HSE06 hybrid DFT run on monoclinic Si2O3Te (space group #4) finished: calculated bandgap energy = 3.97 eV
r²SCAN+rVV10 run on orthorhombic silicon monoselenide (space group #36) finished: total magnetic moment per atom = 0.00 Bohr magnetons per atom
r2SCAN meta-GGA run on tetragonal CaPdAlSi2(112) slab (space group #119) finished: E_vac − EF = 4.30 eV
r2SCAN meta-GGA run on monoclinic Zr36Ni11N12Po (space group #6) finished: mass density = 7.26 g/cm^3, E_compound − E_competing phases = 26 meV/atom, energy of cohesion = 6.29 eV atom⁻¹, electronic DOS g(EF) = 0.51 per eV per atom
r2SCAN meta-GGA run on tetragonal Li2Ba2Mg2Al2GeSiN8 (space group #81) finished: total magnetic moment per atom = 0.00 Bohr magnetons per atom
r2SCAN meta-GGA run on triclinic NaLi3V4O12 (space group #1), spin-paired calculation finished: calculated Eg (direct) = 3.45 eV
G₀W₀@r²SCAN (with r²SCAN's spin-orbit coupling added) run on tetragonal BaIn2Te4 (space group #97) finished: minimum vertical band gap from one-shot GW with spin-orbit coupling = 2.25 eV, calculated energy difference between the lowest direct and fundamental quasiparticle gaps (G₀W₀ including spin–orbit coupling) = 0.52 eV
r²SCAN, from the Fermi surface run on tetragonal MoSi (space group #129) finished: mean plasma energy ħω_p = 3.82 eV
r2SCAN meta-GGA run on tetragonal Ba3Ru4Ga12 (space group #123) finished: ΔHf = -0.45 eV atom⁻¹
RPA, on RPBE's structures run on tetragonal Sc2TiN3(001) slab (space group #139), sites: 1 finished: oxygen adsorption energy in the random phase approximation = 0.05 eV
r2SCAN meta-GGA run on Cd2Sn7Te10 (space group R-3m) finished: total magnetic moment per atom = 0.00 Bohr magnetons per atom
r2SCAN meta-GGA run on monoclinic Rh4GeAs3 (space group #6) finished: mass density = 9.54 g/cm^3, E_compound − E_competing phases = 7 meV/atom, energy of cohesion = 4.84 eV atom⁻¹, electronic DOS g(EF) = 0.40 per eV per atom
r²SCAN+rVV10 run on hexagonal Ba2Ir (space group #194) finished: total magnetic moment per atom = 0.00 Bohr magnetons per atom
r2SCAN meta-GGA run on Si16C15N (space group Cm), (010) surface finished: surface energy γ = 2.49 J/m2
r2SCAN meta-GGA run on monoclinic Ca10As2S7 (space group #12), neutral v_S finished: net magnetic moment of the vacancy supercell relative to the pristine supercell = 0.00 Bohr magnetons
HSE06 hybrid DFT run on rhombohedral In4Ga3O9(AsO4) (space group #146) finished: calculated bandgap energy = 2.62 eV
HSE06 hybrid DFT run on tetragonal Pb15TcO16 (space group #99) finished: calculated bandgap energy = 0.78 eV
vdW-DF-cx run on trigonal Na2BaBi3TcO13 (space group #147) finished: volume per atom = 15.7 Å³/atom
r²SCAN+U+rVV10 run on monoclinic Ni3(Se2O7)(SeO4)2 (space group #12) finished: mass density = 4.43 g/cm^3, E_compound − E_competing phases = 28 meV/atom
r2SCAN meta-GGA run on Ti3Cr2Ge3 (space group P63/mcm), (11-22) surface finished: surface energy γ = 1.61 J/m2
HSE06 hybrid DFT run on triclinic Bi8Mo4O23(O2) (space group #1) finished: calculated Eg (direct) = 2.95 eV
r2SCAN meta-GGA run on rhombohedral NaSr6Ni4O15 (space group #155) finished: ΔHf = -2.04 eV atom⁻¹
r2SCAN meta-GGA run on NaLiB12C2 (space group Imma) finished: mass density = 2.63 g/cm^3, E_compound − E_competing phases = 3 meV/atom, energy of cohesion = 5.99 eV atom⁻¹
r2SCAN meta-GGA run on orthorhombic yttrium molybdate (space group #60), neutral v_O finished: net magnetic moment of the vacancy supercell relative to the pristine supercell = 0.00 Bohr magnetons